formula	symmetry	system	method	remark	result
α-cristobalite SiO2(101) with 4.9 single silanols per nm²	-	reaction O-H* + ZrCl4 → O-ZrCl3* + HCl (first ligand exchange), 1.63 nm² cell	HSE06-D3(BJ)//r2SCAN+rVV10	r2SCAN+rVV10 missed its lab check on barriers; a lower path may exist; the saddle may be that of another motion	activation energy from the adsorbed state 0.65 eV; transition state energy with respect to the isolated reactants -0.58 eV; reverse barrier from an intermediate 0.32 eV; energetic span of the reaction path, desorption included (largest rise from any state to a later one) 0.72 eV
3C-SiC	F-43m	Mg migration by the interstitial mechanism, path: the lowest for long-range travel, charge +2	DFT-HSE06	not checked against measurements	migration barrier 2.61 eV; ΔVm (> 0 if the migration barrier rises under compression) 1.5 Å3; slope of migration energy vs. tensile biaxial strain in the (001) plane -28 meV/%; lower limit over orientations of the slope of hopping barrier versus tensile strain, uniaxial loading along [110] -79 meV/%; highest change in migration barrier per unit tensile strain over all orientations, uniaxial stress along [110] 49 meV/%
SiCl2CH3 adsorbed on Si-terminated ZrSi2(021) (axes c < a < b)	-	-	optB88-vdW//rev-vdW-DF2	the same calculation in rev-vdW-DF2 missed its lab check	ΔE_form (ref. CH4(g), SiH4(g), HCl(g), H2(g)) -2.73 eV
Ti2N	P42/mnm	O bound to the Ti vacancy, O adjacent to 5 Ti and 2 N	PBEsol on rescaled r2SCAN geometries	not checked against measurements	interstitial O–vacancy binding energy without zero-point correction (positive = attractive) 0.41 eV; vacancy trap binding energy for the oxygen interstitial (attraction positive, r2SCAN ZPVE included) 0.42 eV
outward diffusion of C at the Mo(110) surface	-	1.8 C atoms/nm², from its most stable site up to 2.15 Å deep to that on the surface	r2SCAN+rVV10 on rescaled rev-vdW-DF2 geometries	-	overall classical barrier height (ZPE excluded) 1.09 eV
clean TiN(100)	-	reaction Mo(MeCp)(CO)2(NO) → O* + C8H7MoNO2* (Mo(MeCp)(CO)2(NO) = dicarbonyl(methylcyclopentadienyl)(nitrosyl)molybdenum) at a full inhibitor layer of butanethiol (bound by BuSH → C4H9S* + ½ H2; 5.6 per nm²), 1.78 nm² supercell	r2SCAN+rVV10	not checked against measurements; a structure isn't fully relaxed; the inhibitors move aside, over an unknown barrier; the reference layer relaxed to a lower form; the top may be a constrained point on the way into the layer	TS energy relative to separated reactants 5.53 eV; transition-state destabilization by the inhibitor (positive if raised), inhibited minus uninhibited surface at their respective best sites 8.04 eV
one CH4 molecule on free-standing nanoporous monolayer h-BN (one six-atom ring removed, 6 rim atoms each terminated by one H)	-	in its physisorption well on the way out	r2SCAN+rVV10	-	maximum displacement d_max of any atom in the sheet 0.21 angstrom; total magnetization 0.00 μ_B
diamond cubic Si	Fd-3m	interstitial Ti, charge +1, 3 unpaired electrons, no free-carrier scattering	PBEsol (partly with r2SCAN force constants) + T-matrix and Boltzmann transport	the same calculation in r2SCAN missed its lab check on dopants that give free carriers; leaves out scattering by the defect's spin or reorientation	defect concentration for a 10% reduction in lattice thermal conductivity at 300 K 1.4e+19 cm^-3; defect concentration for a 50% reduction in lattice thermal conductivity at 300 K 2.1e+20 cm^-3
OH-terminated bixbyite In2O3(111) with a bridging OH density of 3.4 nm⁻²	-	surface O atom (bonded to 2 In, and to Hf of the adsorbate; 0.3 Å below the adsorbate-free surface's top heavy atom) beside the adsorbed product of the step O-H* + HfCl4 → O-HfCl3* + HCl, θ = 0.56 nm⁻²	r2SCAN+rVV10	the product may have lower forms	shortest O–In bond 2.22 angstrom; longest O–In bond 2.32 angstrom; d(O–Hf_ads) 1.93 angstrom
decomposition of surface-bound AlH2I to surface-bound AlH2 and iodine adatom on Cu(111)	-	-	RPBE//rev-vdW-DF2	-	barrier height from the adsorbed reactant to the transition state 0.09 eV; energy of the activated complex relative to the reactant in the gas phase -0.94 eV
amorphous oxide with a metal composition of In:Ga:Zn = 2:1:3	-	O atom (bonded to 3 In and 2 Zn; 2.63 Å from the defect) at interstitial H (charge -1; as H on metal; nearest metals Zn at 1.6 Å, Zn at 1.7 Å, In at 2.9 Å, In at 3.1 Å and Zn at 3.3 Å)	LAK on r2SCAN geometries	such values missed their lab check; a learned potential made the glass; usually not the lowest form at this charge	C_Q (e²qQ/h) of ¹⁷O -0.87 MHz
an isolated pair of neutral Rh and Hf atoms	-	lowest electronic state found, head-on collision, by centre-of-mass energy	scalar-relativistic MP2	not checked against measurements; less sure, as one determinant describes the pair poorly	apsis of the collision at 3000 eV 0.526 angstrom
anatase TiO2 with 1 Gd for Ti and 1 Ta for Ti in 8 formula units	-	lowest arrangement found, stress-free, space group P1	r2SCAN+rVV10	not checked against measurements	maximum atomic displacement of O relative to its ideal position 0.61 angstrom
HCO adsorbed on the Al/Ir-terminated IrAl(110) surface	-	-	r2SCAN+rVV10//rev-vdW-DF2	the same calculation in rev-vdW-DF2 missed its lab check	formation energy E_f with respect to gaseous CH4, H2O and H2 1.19 eV
a free-standing (100) film of 6 cation layers cut from polar orthorhombic (Pca21) ZrO2	-	polar axis c, at -3% biaxial strain, bare	r2SCAN+rVV10	not checked against measurements	σxx of the identically strained bulk (x ∥ 4.91 Å in-plane lattice vector, tensile > 0) -11.26 GPa; bulk stress σyy at the same strain (y in-plane and perpendicular to the 4.91 Å cell edge, tension positive) -11.25 GPa; magnitude of the in-plane shear stress along the 4.91 Å cell edge in the bulk crystal at the same strain 0.02 GPa; surface stress component parallel to the 4.91 Å lattice vector (positive = tensile) -0.10 N/m; surface stress ⊥ 4.91 Å cell edge (+ tensile, − compressive) -0.62 N/m; magnitude of the surface stress fxy (x along the 4.91 Å cell edge) 4.83 N/m
monoclinic Ga2O3	-	boron-for-gallium substitution, Wyckoff letter i, multiplicity 4, first shell of 4 O, mean neighbour distance 1.85 Å, atoms exchanged with the pure elements	r2SCAN with HSE06 band edges	not checked against measurements	ΔHf (EF = E_VBM + Eg/2) -0.22 eV; equilibrium charge state for a mid-gap Fermi level 0.00 e
amorphous oxide with a metal composition of In:Ga:Zn = 1:3:2	-	O atom (bonded to 1 Ga and 2 Zn; 3.35 Å from the defect) at interstitial H (charge -1; as a hydroxyl; nearest metals Zn at 2.6 Å, In at 2.6 Å, In at 2.7 Å, Ga at 3.0 Å and Ga at 3.1 Å)	LAK on r2SCAN geometries	such values missed their lab check; a learned potential made the glass; metals trap two of the electrons, and in HSE06 such forms are almost never as stable as charge +1	C_Q (e²qQ/h) of ¹⁷O 5.43 MHz
bond-breaking step that turns adsorbed CH2CHC into adsorbed CHCHC plus hydrogen adatom on Al/Sc-terminated Al3Sc(111)	-	-	harmonic transition-state theory on RPBE//rev-vdW-DF2	-	log10 of the forward rate constant in s⁻¹ at 200 °C 7.2; log10 of the forward rate constant in s⁻¹ at 300 °C 8.1; log10 of the forward rate constant in s⁻¹ at 400 °C 8.8; log₁₀(k_−1/s⁻¹), reverse step, per site with θ = 1 for each reacting adsorbate, T = 300 °C 6.7
ferroelectric TaLiO3	R3c	antimony-for-lithium substitution	DD-RSH-CAM	this charge state isn't settled	minimum Sb–O interatomic distance in charge state +4 1.94 angstrom; displacement of Sb from the lattice site in charge state +4 0.19 angstrom; minimum Sb–O interatomic distance in charge state +2 2.17 angstrom; displacement of Sb from the lattice site in charge state +2 0.05 angstrom
alpha-Al2O3	R-3c	chlorine-for-oxygen substitution complexed with an aluminum vacancy, charge -1, spin 1/2, about C1 symmetry, nucleus: Al with 6 O at 1.82 to 1.99 Å, 1.93 Å from the atom with the most spin	r2SCAN on HSE06 geometries	the isotropic part lacks core polarization	isotropic hyperfine parameter a for ²⁷Al -19.7 MHz; ²⁷Al dipolar hyperfine coupling b (A∥ = a_iso + 2b) 0.84 MHz
amorphous oxide with a metal composition of In:Ga:Zn = 10:1:1	-	O atom (of a hydroxyl; neighbours In at 2.10 Å (which has 6 O), In at 2.20 Å (6 O), In at 2.27 Å (6 O); H at 1.037 Å; 1.04 Å from the defect) at interstitial H (charge +1; as a hydroxyl; nearest metals In at 2.5 Å, In at 2.6 Å, In at 2.8 Å, In at 2.9 Å and In at 2.9 Å), 1 eV smearing, energy calibration from the experimental ZnO peak position	LAK with a full core hole on r2SCAN geometries	such values missed their lab check; a learned potential made the glass; the structure isn't a minimum in HSE06; includes a lasting rearrangement of the glass	onset energy of the oxygen K-edge NEXAFS spectrum at the 0.25 Mb level 533.08 eV; E_centroid (O K-edge XAS, 528–548 eV) 539.82 eV; 1st peak energy in O K-XANES (of 2 peaks) 534.2 eV; energy of the 2nd of 2 peaks in the O K-edge XANES 540.6 eV
OH-terminated amorphous HfO2 (6.7 OH nm⁻²)	-	acetylacetone (enol) adsorbed, 1.19 nm² surface unit cell, gas-phase pressure of 10 Pa	transition-state theory on optB88-vdW//r2SCAN+rVV10	not checked against measurements; one patch of a glass that a learned potential made	log10 of the fractional coverage of physisorbed or chemisorbed intact molecules in equilibrium with the gas at 250 °C, not counting reactions -0.9
the reaction CHCHC* → CHCC* + H* on Al-terminated Al3Ta(110)	-	-	RPBE//rev-vdW-DF2	not checked against measurements	surface reaction energy ΔE, each adsorbate in its own cell 0.37 eV
neutral Fe atom interacting with a neutral I atom in vacuum	-	lowest state found, referenced to the free atoms	scalar-relativistic MP2	not checked against measurements	interatomic potential at 2 Å -0.082 eV